Simulation summary

monoclinic Nb<sub>2</sub>S<sub>10</sub>Sn<sub>3</sub> (C2/m), nanosheet, 1 monolayer; r²SCAN+D3(BJ); E<sub>vac</sub> − E<sub>CBM</sub>: 5.68 eV